DFT results

| compound | case | method | remark | result |
|---|---|---|---|---|
| dissociation of adsorbed Al(CH3)2Cl into adsorbed Al(CH3)Cl and CH3 on I-precovered, Al-terminated θ-CuAl2(001) (6.8 I/nm²) | 1.46 nm² cell | harmonic transition-state theory on RPBE//rev-vdW-DF2 | the saddle has no imaginary mode on a rigid slab; the surface itself rearranges; the layer rearranges into a higher form than its reference, and a lower one may exist; may be too fast, as any rise to the separated fragments isn't counted | log10 k_fwd (s⁻¹) at 200 °C -13.8; log10 k_fwd (s⁻¹) at 300 °C -9.6; log10 k_fwd (s⁻¹) at 400 °C -6.6; decadic logarithm of the reactive sticking coefficient at 300 °C in the absence of blocking by the layer -27.6 |
| reaction MoCp2Cl2* + H* → MoCp2Cl* + HCl* on Mo(110) precovered with 11.4 H per nm² | 1.75 nm² cell | harmonic transition-state theory on optB88-vdW//rev-vdW-DF2 | the same calculation in rev-vdW-DF2 missed its lab check on clean surfaces' barriers; an adsorbed state may be short-lived; a lower path, on which other bonds change too, may exist; only an estimate, as no saddle converged; may be too fast, as any rise to the separated fragments isn't counted | log10 of the forward rate constant in s⁻¹ at 200 °C, per site at unit coverages -20.4; log10 of the forward rate constant in s⁻¹ at 300 °C, per site at unit coverages -14.5; log10 of the forward rate constant in s⁻¹ at 400 °C, per site at unit coverages -10.4 |
| the reaction Al(CH3)3* → Al(CH3)2* + CH3* on Al/Ir-terminated IrAl(110) precovered with 2.9 CH2CHCH2 per nm² | 1.02 nm² cell | harmonic transition-state theory on rev-vdW-DF2 | this method missed its lab check on clean surfaces' barriers; a bond is so stretched that an adsorbate may be little more than its pieces; an adsorbed state may be short-lived; it may split as it lands; no saddle, as the path falls straight to the products | log10 k_fwd (s⁻¹) at 200 °C 11.6; log10 k_fwd (s⁻¹) at 300 °C 11.8; log10 k_fwd (s⁻¹) at 400 °C 11.9 |
| adsorbed WOF4 reacting with adsorbed Si to give adsorbed WOF3 plus adsorbed SiF on the Si-terminated (112) surface of tetragonal WSi2 precovered with 14.5 Si per nm² | 1.24 nm² cell | harmonic transition-state theory on optB88-vdW//rev-vdW-DF2 | the same calculation in rev-vdW-DF2 missed its lab check on clean surfaces' barriers; an adsorbed state may be short-lived; the surface itself rearranges; the layer rearranges into a higher form than its reference, and a lower one may exist; the search may have missed a lower arrangement of the layer; may be too fast, as any rise to the separated fragments isn't counted | log10 of the forward rate constant in s⁻¹ at 200 °C, per site at unit coverages 1.8; log10 of the forward rate constant in s⁻¹ at 300 °C, per site at unit coverages 3.7; log10 of the forward rate constant in s⁻¹ at 400 °C, per site at unit coverages 5.1 |
| elementary step Rh(acac)3* → Rh(CH3C(O)CHC(CH2)O)(acac)2* + H* on Rh(211) with 5.6 Al nm⁻² preadsorbed | 1.78 nm² cell, acac: acetylacetonate | harmonic transition-state theory on r2SCAN+rVV10//rev-vdW-DF2 | the same calculation in rev-vdW-DF2 missed its lab check on clean surfaces' barriers; the slab's lower magnetic state isn't used; may be too fast, as any rise to the separated fragments isn't counted | log10 k_fwd (s⁻¹) at 200 °C 10.0; log10 k_fwd (s⁻¹) at 300 °C 10.5; log10 k_fwd (s⁻¹) at 400 °C 10.8; log10 of the reactive sticking coefficient at 300 °C 0.0 |
| CH3N* → CH2N* + H* on Al/Ru-terminated RuAl(110) | - | harmonic transition-state theory on r2SCAN+rVV10//rev-vdW-DF2 | the same calculation in rev-vdW-DF2 missed its lab check on barriers; the slab's lower magnetic state isn't used | log10 k_fwd (s⁻¹) at 200 °C 10.5; log10 k_fwd (s⁻¹) at 300 °C 10.9; log10 k_fwd (s⁻¹) at 400 °C 11.1; lg(k_rev/s⁻¹) at 300 °C, site-normalised, unit coverages 7.7 |
| the reaction Zr(CH3O)(MeCp)* → Zr(MeCp)* + CH3O* on Al-terminated D023-ZrAl3(110) | - | harmonic transition-state theory on RPBE//rev-vdW-DF2 | - | log10 k_fwd (s⁻¹) at 200 °C 5.1; log10 k_fwd (s⁻¹) at 300 °C 6.5; log10 k_fwd (s⁻¹) at 400 °C 7.5; lg(k_rev/s⁻¹) at 300 °C, site-normalised, unit coverages 3.6 |
| surface reaction CH2CCC(ads) → CHCCC(ads) + H(ads) on ScSi(010) with mixed Sc/Si termination (c < a < b) | - | harmonic transition-state theory on r2SCAN+rVV10//rev-vdW-DF2 | the same calculation in rev-vdW-DF2 missed its lab check on barriers | log10 k_fwd (s⁻¹) at 200 °C 2.3; log10 k_fwd (s⁻¹) at 300 °C 4.2; log10 k_fwd (s⁻¹) at 400 °C 5.5; lg(k_rev/s⁻¹) at 300 °C, site-normalised, unit coverages 6.5 |
| reaction Ta((CH3)3CN)(HN(CH3)2)(N(CH3)2)2N* → Ta((CH3)3CN)(N(CH3)2)2N* + HN(CH3)2* on N-terminated ε-TaN(10-11) | - | harmonic transition-state theory on rev-vdW-DF2 | this method missed its lab check on barriers | log10 k_fwd (s⁻¹) at 200 °C 9.7; log10 k_fwd (s⁻¹) at 300 °C 10.4; log10 k_fwd (s⁻¹) at 400 °C 10.9; lg(k_rev/s⁻¹) at 300 °C, site-normalised, unit coverages -5.7 |
| elementary step *SiHCl3 → *SiCl3 + *H on Si-terminated C54-TiSi2(111) in the presence of 1.7 preadsorbed C6H6 per nm² | 1.82 nm² cell | harmonic transition-state theory on r2SCAN+rVV10//rev-vdW-DF2 | the same calculation in rev-vdW-DF2 missed its lab check on clean surfaces' barriers; an adsorbed state may be short-lived; no saddle, as the path falls straight to the products; may be too fast, as any rise to the separated fragments isn't counted | log10 k_fwd (s⁻¹) at 200 °C 12.1; log10 k_fwd (s⁻¹) at 300 °C 12.1; log10 k_fwd (s⁻¹) at 400 °C 12.1 |
| Ir(cyclo-CCHCHCHCH)(CH2CHCHCH2)* → Ir(CH2CHCHCH2)* + cyclo-CCHCHCHCH* on Ir(111) | - | harmonic transition-state theory on optB88-vdW//rev-vdW-DF2 | the same calculation in rev-vdW-DF2 missed its lab check on barriers; an adsorbate's ring lies on the surface, and has nearly left its metal; the saddle has no imaginary mode on a rigid slab | log10 k_fwd (s⁻¹) at 200 °C 2.3; log10 k_fwd (s⁻¹) at 300 °C 4.3; log10 k_fwd (s⁻¹) at 400 °C 5.7 |
| TaF5(ads) → TaF4(ads) + F(ads) on Al-terminated Al3Ta(110), CH3CH(CH2)CH3-precovered at 3.6 nm⁻² | 1.4 nm² cell | harmonic transition-state theory on r2SCAN+rVV10//rev-vdW-DF2 | the same calculation in rev-vdW-DF2 missed its lab check on clean surfaces' barriers; the layer rearranges into a higher form than its reference, and a lower one may exist; an adsorbed state may be short-lived; may be too fast, as any rise to the separated fragments isn't counted | log10 k_fwd (s⁻¹) at 200 °C 11.6; log10 k_fwd (s⁻¹) at 300 °C 11.8; log10 k_fwd (s⁻¹) at 400 °C 12.0 |
| step Hf(N(CH3)2)4(NH3)* -> Hf(N(CH3)2)4* + NH3* on the Hf/N-terminated HfN(100) slab | - | harmonic transition-state theory on r2SCAN+rVV10//rev-vdW-DF2 | the same calculation in rev-vdW-DF2 missed its lab check on barriers | log10 k_fwd (s⁻¹) at 200 °C 10.2; log10 k_fwd (s⁻¹) at 300 °C 11.0; log10 k_fwd (s⁻¹) at 400 °C 11.5; lg(k_rev/s⁻¹) at 300 °C, site-normalised, unit coverages 2.2 |
| the reaction Al(CH3CH(CH2)CH3)(CH2CHCH2)* → Al(CH2CHCH2)* + CH3CH(CH2)CH3* on Al-terminated NiAl(100) | - | harmonic transition-state theory on RPBE//rev-vdW-DF2 | - | log10 k_fwd (s⁻¹) at 200 °C -2.0; log10 k_fwd (s⁻¹) at 300 °C 0.5; log10 k_fwd (s⁻¹) at 400 °C 2.3; lg(k_rev/s⁻¹) at 300 °C, site-normalised, unit coverages 0.7 |
| reaction Ru(PF3)* → Ru* + PF3* on Ru(0001) precovered with 5.9 CO per nm² | 1.02 nm² cell | harmonic transition-state theory on optB88-vdW//rev-vdW-DF2 | the same calculation in rev-vdW-DF2 missed its lab check on clean surfaces' barriers; a bond is so stretched that an adsorbate may be little more than its pieces; a ligand is bound by another atom than usual | log10 k_fwd (s⁻¹) at 200 °C 9.1; log10 k_fwd (s⁻¹) at 300 °C 9.7; log10 k_fwd (s⁻¹) at 400 °C 10.0 |
| reaction AlH(CH3)2* → AlH(CH3)* + CH3* on Al-terminated γ-TiAl(110) precovered with 4.4 N(CH3)2 per nm² | 1.37 nm² cell | harmonic transition-state theory on rev-vdW-DF2 | this method missed its lab check on clean surfaces' barriers; the layer rearranges into a higher form than its reference, and a lower one may exist; an adsorbed state may be short-lived; only an estimate, as no saddle converged; further bonds break past the saddle | log10 k_fwd (s⁻¹) at 200 °C 6.0; log10 k_fwd (s⁻¹) at 300 °C 7.1; log10 k_fwd (s⁻¹) at 400 °C 7.8 |